Simulation summary

With r²SCAN, we obtain for 193Ir Mössbauer spectroscopy of VRu2Ir (Ama2, no. 40) an iridium isomer shift referenced to metallic iridium of 1.22 mm/s.